crystal, theory, remark, reaction energy at infinite separation of the adsorbed species [eV]
reaction Sc(CH3)Cp2* → ScCp2* + CH3* on Al/Sc-terminated Al3Sc(111), RPBE//rev-vdW-DF2, this method puts whole depositions too far uphill, -0.36